Computed values

Nb$_{4}$ZnAlC$_{2}$ (P$\bar{6}$m2, hexagonal) by PBEsol → single-crystal elastic constant C33 267.7 GPa, single-crystal elastic constant C44 107.1 GPa, Poisson's ratio (Hill) 0.251, longitudinal sound speed in the polycrystalline material 6.696 km s⁻¹, transverse sound velocity v$_{t}$ of the polycrystalline aggregate 3.860 km s⁻¹, Debye temperature Θ$_{D}$ from the average sound velocity 525.3 K